Simulation summary

Task: estimate the HSE06 ΔSCF on r²SCAN geometries result for an In atom (with a share of the trapped electrons; neighbours O at 2.08, 2.14, 2.31 and 2.39 Å; nearest metal Zn at 2.51 Å; 3.5 Å from the defect) at interstitial H (charge -1; as a hydroxyl; nearest metals Zn at 2.5 Å, In at 2.6 Å, In at 2.8 Å, Zn at 2.8 Å and In at 3.5 Å) in a-In-Zn-O (cation ratio In:Zn = 1:1) (remark: not checked against measurements; a learned potential made the glass; it may ionize in a larger cell; metals trap two of the electrons, and in HSE06 such forms are almost never as stable as charge +1; includes a lasting rearrangement of the glass; without the cell's charged background, about 0.2 eV higher per unit of positive charge).
Answer: In 3d binding energy relative to the average for indium in the defect-free film -0.50 eV

Task: estimate the HSE06 on r²SCAN geometries result for an O atom (bonded to 2 In and 1 Ga; 3.97 Å from the defect) at an O vacancy (charge 0; the missing O was bonded to 4 In; nearest metals In at 1.8 Å, In at 2.1 Å, In at 2.3 Å, In at 2.7 Å and Ga at 3.7 Å) in a-In-Ga-O (cation ratio In:Ga = 2:1) (remark: such values missed their lab check; a learned potential made the glass).
Answer: ¹⁷O NMR quadrupolar coupling parameter C_Q 5.43 MHz

Q: What does r2SCAN meta-GGA give for Fe in an interstitial position in sapphire (Al$_{2}$O$_{3}$) (net spin 1 μB at charge -1 and 2 μB at charge -2) (remark: one charge is never the lowest (negative U); the spin is unsure; this method missed its lab check)?
A: The (-2/-1) level relative to the valence band maximum is 6.51 eV and the (-2/-1) level's depth below the conduction band minimum is 0.64 eV.

Task: estimate the RPBE//rev-vdW-DF2 result for AlH3(N(CH3)3) adsorbed on Ir(111) precovered with 3.1 acac per nm² (1.61 nm² cell, acac: acetylacetonate) (remark: the same calculation in rev-vdW-DF2 missed its lab check on clean surfaces; a bond is so stretched that an adsorbate may be little more than its pieces; the layer rearranges into a higher form than its reference, and a lower one may exist; an adsorbed state may be short-lived; it may split as it lands; the layer has a lower arrangement that the search missed; the search may have missed a lower arrangement of the layer; the clean surface's cell may differ in width).
Answer: shift in adsorption energy vs. the clean surface (positive if weaker) 2.12 eV

Q: What does HSE06-D3(BJ)//r²SCAN+rVV10 give for the etch step (*Ge)GeBr3 + HBr(g) → *GeH + GeBr4(g) (HBr breaking the last Ge-Ge back bond; once the site has reacted with 2 Br2) on germanium (100) surface in the 2×1 reconstruction with one bromine atom at each end of every dimer (1.28 nm² cell) (remark: not checked against measurements; includes the strain of a crowded layer; may include the relief of strain in an etched pit; other bonds change too)?
A: The reaction energy ΔE$_{r}$ (free reactants → free products) is -1.93 eV, the ΔE (separated reactants → adsorbed products) is -2.37 eV and the energy required to desorb the volatile reaction product is 0.44 eV.

Task: estimate the rev-vdW-DF2 result for an ordered monolayer of the amine C6H7N (R-NH2 → RNH2*, R = phenyl) on unfunctionalized ZrN(100) (3.82 molecules per nm², 2 per cell) (remark: this kind of calculation missed its lab check).
Answer: monolayer thickness d between the uppermost atoms of the uncoated substrate and of the molecules, neglecting H 5.1 Å

Q: What does B3LYP-D4/C-PCM give for the aqueous cleavage of the B-N bond of B(NH2)2-NHB(NH2)2 (a cluster model of boron nitride) by F⁻ (3 further explicit waters, etchant at 1 mol/L, associative path) (remark: this method missed its lab check)?
A: The free-energy increase ΔG at 25 °C between the two states identified by ωB97M-V as setting the barrier is 126.0 kJ mol⁻¹.

Task: estimate the HSE06 hybrid DFT result for a Cu dopant on a Zn site complexed with a vacant Zn site in ZnO (net spin 3 μB at charge 0 and 2 μB at charge -1).
Answer: mass-weighted atomic displacement between the relaxed 0 and -1 charge states 2.58 amu^½ Å and maximum atomic displacement between charge states 0 and -1 0.16 Å

Q: What does optB86b-vdW on r²SCAN geometries give for Os on N's site in Ta2N in P-31m (the lowest of the inequivalent sites) (remark: not checked against measurements)?
A: The solution energy of Os relative to bulk Os and N$_{2}$ is 8.08 eV.

Task: estimate the RPBE on r²SCAN geometries result for an added Y atom in a-Ta$_{40}$W$_{35}$Si$_{25}$ (relaxed from the largest voids, mean over sites) (remark: not checked against measurements; a learned potential made the glass).
Answer: formation energy in the Y-rich limit (bulk Y reference) 2.19 eV

Q: What does binary-encounter-Bethe (BEB) theory on G0W0 levels//ωB97X-D3(BJ) give for gaseous IrH2F2 (name: difluorodihydridoiridium) (remark: not checked against measurements)?
A: The total electron-impact ionization cross section at 10 eV is 0.00473 Å², the total electron-impact ionization cross section at 12 eV is 0.191 Å², the total electron-impact ionization cross section at 15 eV is 0.770 Å², the total electron-impact ionization cross section at 20 eV is 2.74 Å², the total electron-impact ionization cross section at 30 eV is 5.63 Å² and the total electron-impact ionization cross section at 50 eV is 8.20 Å².

Q: What does LAK on r²SCAN geometries give for a Ga atom (with a share of the trapped electrons; neighbours O at 1.86, 1.92 and 2.02 Å; nearest metal In at 2.68 Å; 2.37 Å from the defect) at interstitial H (charge -1; as a hydroxyl; nearest metals Ga at 2.3 Å, Ga at 2.4 Å, In at 2.8 Å, In at 3.0 Å and In at 3.1 Å) in a-In-Ga-O (cation ratio In:Ga = 3:1) (remark: such values missed their lab check; a learned potential made the glass; it may ionize in a larger cell; metals trap two of the electrons, and in HSE06 such forms are almost never as stable as charge +1)?
A: The gallium-71 quadrupolar coupling C_Q is -18.4 MHz and the electric field gradient asymmetry parameter is 0.52.